First-principles data

[HSE06] Sc4SiTe3 [I4/mmm]: theoretical band gap = 0.00 eV
[HSEsol] CaMn4Ge6 [I-42m], (001) surface, 8.7 Å film: theoretical band gap = 0.00 eV
[HSE06] BaZn2(110) surface [Imma], 8.4 Å film: theoretical band gap = 0.00 eV
[LDA] InAl4AsSb4(11-20) surface [R3m], 4.3 Å film: theoretical band gap = 1.54 eV
[LDA] MnCoFe2Pt4Pd2Ni2 [Pm]: theoretical band gap = 0.00 eV
[HSE06] Ba2Ga3Al4Ge [P-4m2]: theoretical band gap = 0.00 eV
[HISS] SnGeSeTe [Cc], (010) surface, 8.4 Å film: theoretical band gap = 1.08 eV
[rMS-RPBEl] CeCuAl [P-62m]: theoretical band gap = 0.00 eV
[r²SCAN+D3(BJ)] Nb8Se3S [I4mm]: theoretical band gap = 0.00 eV
[HSE06] ScTi4Rh5 [P4/mmm]: theoretical band gap = 0.00 eV
[HSE06] Ba2Au3(10-11) surface [R-3m], 12.2 Å film: theoretical band gap = 0.00 eV
[LDA] Zr4Rh4InGa3 [Imm2]: theoretical band gap = 0.00 eV
[GGA-PBEsol] Ga4Al3N7 [Imm2]: theoretical band gap = 2.57 eV
[HSE06] MnAuGa2 [Pmma]: theoretical band gap = 0.00 eV
[HSE06] MnCoGe [Pnma]: theoretical band gap = 0.00 eV
[evGW0@PBEsol] Na3SbO4 [P4122]: theoretical band gap = 4.96 eV